Calculated properties

DFT-PBE predicts that CaMgF₄ [Cmmm] (uniaxially strained by +3.6% along [100]) has a calculated band gap of 6.57 eV. DFT (LDA) predicts that NbHfC₂ [R3̄m] has a calculated band gap of 0.00 eV. DFT-r2SCAN predicts that SrCaRu₂O₆ [Imm2] (uniaxially strained by +2% along [100], zero transverse strain) has a calculated band gap of 0.00 eV. HSE06@PBE predicts that Sn₂PbZrO₆ [Fm3̄m] has a calculated band gap of 2.86 eV.